First-principles data

Within PBEsol ΔSCF on r2SCAN+rVV10 geometries, a surface Ta atom (bonded to 2 H and 10 Ta, and to C of the adsorbate; 0.1 Å above the adsorbate-free surface's top heavy atom) beside reacted GaEt3 (split into C2H5Ga (on Ta), C2H5 (on Ta), C2H4 (on Ta) and H (on Ta)) on clean (110) surface of tantalum (adsorbate coverage of 0.81 per nm²) (remark: its lab check passed, but had no case like this; other products may be lower) is found to have an E_B(Ta 4f7/2) (E_F = 0, calibrated to one experimental line) of 22.09 eV and a Ta 4f7/2 core-level shift with respect to the substrate line of 0.53 eV.